{"formula": "Mo7Cr", "sg": "R-3m", "case": "Cu substituting for Cr, 1 in 4", "xc": "PBEsol", "average DOS within approximately ±0.4 eV of the Fermi level [states/eV per atom]": 0.695}
{"formula": "ZrRuAu2", "sg": "P4/mmm", "xc": "MVS", "remark": "doubtful", "average DOS within approximately ±0.4 eV of the Fermi level [states/eV per atom]": 0.258}
{"formula": "HfCo4Ga3", "sg": "P4/mmm", "xc": "r²SCAN", "average DOS within approximately ±0.4 eV of the Fermi level [states/eV per atom]": 0.626}
{"formula": "HfPt2S2Se4", "sg": "P3m1", "case": "P_S defect (next to 3 Hf), 1 out of 8", "xc": "rVV10", "average DOS within approximately ±0.4 eV of the Fermi level [states/eV per atom]": 0.174}
{"formula": "YTiCu5Pd", "sg": "Pmm2", "xc": "HSE06", "average DOS within approximately ±0.4 eV of the Fermi level [states/eV per atom]": 0.456, "alloy formation enthalpy from the Pmm2 parent compounds YTiPd6 and YTiCu6 [meV per atom]": -29.36}
{"formula": "Cs2MoBr6", "sg": "Fm-3m", "case": "V_Cs^{0} defect, 36 atoms per supercell", "xc": "r²SCAN", "average DOS within approximately ±0.4 eV of the Fermi level [states/eV per atom]": 0.361, "spin polarisation in the vicinity of the Fermi level [%]": 99.45, "total spin magnetic moment of the cell [μB]": 7, "highest spin moment of any atom [μB]": 1.453}
{"formula": "CoAgCu3", "sg": "I4mm", "xc": "PBEsol", "average DOS within approximately ±0.4 eV of the Fermi level [states/eV per atom]": 0.675, "spin polarisation in the vicinity of the Fermi level [%]": -57.42, "highest spin moment of any atom [μB]": 1.611}
{"formula": "Ca4Zn3Cu3Al2", "sg": "Pm", "xc": "HSEsol", "average DOS within approximately ±0.4 eV of the Fermi level [states/eV per atom]": 0.373}
{"formula": "Hf3Zr3CN5", "sg": "Pmm2", "case": "V_N^{0} defect (site 5 of 5), 24 atoms per supercell", "xc": "r²SCAN", "average DOS within approximately ±0.4 eV of the Fermi level [states/eV per atom]": 0.280}
{"formula": "Sc2Pd3Sn2", "sg": "R3m", "case": "V_Pd^{0} defect (14-fold site), 28 atoms per supercell", "xc": "PBEsol", "average DOS within approximately ±0.4 eV of the Fermi level [states/eV per atom]": 0.580}
{"formula": "CuIn2", "sg": "I41/acd", "case": "neutral In vacancy (11-fold site), 24-atom cell", "xc": "LDA", "average DOS within approximately ±0.4 eV of the Fermi level [states/eV per atom]": 0.341}
{"formula": "TiPtPd", "sg": "Pnma", "case": "V_Pt^{0} defect, 24 atoms per supercell", "xc": "HISS", "average DOS within approximately ±0.4 eV of the Fermi level [states/eV per atom]": 0.463}
{"formula": "Na3NiF6", "sg": "P21/c", "case": "O_F defect (site 2 of 3), 1 out of 24", "xc": "PBEsol", "remark": "doubtful: the moment doesn't fit the electron count, so bands are partly filled on this k-mesh", "average DOS within approximately ±0.4 eV of the Fermi level [states/eV per atom]": 0.262, "spin polarisation in the vicinity of the Fermi level [%]": 41.76, "total spin magnetic moment of the cell [μB]": 4.76, "highest spin moment of any atom [μB]": 1.046}
{"formula": "Ti3Ta4VC4", "sg": "P3m1", "case": "Hf_Ti defect (site 1 of 3), 1 out of 12", "xc": "r2SCAN+SOC", "average DOS within approximately ±0.4 eV of the Fermi level [states/eV per atom]": 0.569}
{"formula": "Hf2Cr3Al", "sg": "R-3m", "case": "Al_Hf^{0} defect, 24 atoms per supercell", "xc": "rMS-RPBEl", "average DOS within approximately ±0.4 eV of the Fermi level [states/eV per atom]": 1.006}
{"formula": "L21 Co2FeAl", "case": "Sb_Fe defect, 1 out of 8", "xc": "HSEsol", "remark": "doubtful", "average DOS within approximately ±0.4 eV of the Fermi level [states/eV per atom]": 0.335, "spin polarisation in the vicinity of the Fermi level [%]": -14.98}
{"formula": "Nb2TiC3", "sg": "C2/m", "case": "O_C defect (site 1 of 2), 1 out of 18", "xc": "r²SCAN", "average DOS within approximately ±0.4 eV of the Fermi level [states/eV per atom]": 0.303}
{"formula": "SrLa5Au6", "sg": "C2/m", "case": "Ag substituting for Au (next to 6 Au, 6 La and 2 Sr), 1 in 18", "xc": "r2SCAN+rVV10", "average DOS within approximately ±0.4 eV of the Fermi level [states/eV per atom]": 0.759}
{"formula": "Pt3Al", "sg": "Pm-3m", "case": "Sn_Pt defect, 1 out of 24", "xc": "PBEsol", "average DOS within approximately ±0.4 eV of the Fermi level [states/eV per atom]": 0.429}
{"formula": "ScV3Ru4", "sg": "P4/mmm", "xc": "r²SCAN", "average DOS within approximately ±0.4 eV of the Fermi level [states/eV per atom]": 1.152}
{"formula": "NbCu2Ga", "sg": "P4/mmm", "xc": "HSE06", "average DOS within approximately ±0.4 eV of the Fermi level [states/eV per atom]": 0.365}
{"formula": "Ir7Cd", "sg": "Immm", "xc": "LDA+SOC", "average DOS within approximately ±0.4 eV of the Fermi level [states/eV per atom]": 0.962}
{"formula": "ordered Sc2PSe0.75S0.25", "sg": "Fmm2", "xc": "HSE06", "average DOS within approximately ±0.4 eV of the Fermi level [states/eV per atom]": 0.291, "alloy formation enthalpy from the Pmmn parent compounds Sc2PSe and Sc2PS [meV per atom]": 3.395}
{"formula": "Ta2CN", "sg": "P-6m2", "case": "O_N defect (site 2 of 2), with 8.33% oxygen", "xc": "r2SCAN-L", "average DOS within approximately ±0.4 eV of the Fermi level [states/eV per atom]": 0.479}
{"formula": "primitive-mixed CuAu Cu2ZnSnS4", "xc": "PBEsol", "average DOS within approximately ±0.4 eV of the Fermi level [states/eV per atom]": 0.132}
{"formula": "TaNbRu3Co3", "sg": "P-4m2", "case": "Ir_Ru defect (next to 4 Co, 4 Nb and 4 Ru), with 16.7% iridium", "xc": "rSCAN", "average DOS within approximately ±0.4 eV of the Fermi level [states/eV per atom]": 0.976}
{"formula": "YbBi2O4Cl", "sg": "P4/mmm", "xc": "r²SCAN", "average DOS within approximately ±0.4 eV of the Fermi level [states/eV per atom]": 0.429}
{"formula": "NaCl-type CdSe", "case": "Sb_Cd defect, 1 out of 16", "xc": "PBEsol", "average DOS within approximately ±0.4 eV of the Fermi level [states/eV per atom]": 0.090}
{"formula": "Hf8C4N", "sg": "R-3m", "xc": "HSE03", "average DOS within approximately ±0.4 eV of the Fermi level [states/eV per atom]": 0.294}
{"formula": "Ru3CuAl6", "sg": "Amm2", "xc": "HSEsol", "average DOS within approximately ±0.4 eV of the Fermi level [states/eV per atom]": 0.258}
{"formula": "YHf5N6", "sg": "C2/m", "case": "V_Hf^{0} defect (site 2 of 3), 36 atoms per supercell", "xc": "PBEsol", "average DOS within approximately ±0.4 eV of the Fermi level [states/eV per atom]": 0.224}
{"formula": "Mn2AuN", "sg": "R-3m", "case": "neutral N vacancy, 28-atom cell", "xc": "r²SCAN", "average DOS within approximately ±0.4 eV of the Fermi level [states/eV per atom]": 0.527, "spin polarisation in the vicinity of the Fermi level [%]": 3.78, "total spin magnetic moment of the cell [μB]": 53.25, "highest spin moment of any atom [μB]": 3.655}